{"compound": "AuLu₂NaO₄", "space_group": "P3̄m1", "method": "r2SCAN", "volume [Å³/atom]": 14.3}
{"compound": "BePdSc", "space_group": "Pnma", "method": "r2SCAN", "volume [Å³/atom]": 15.1}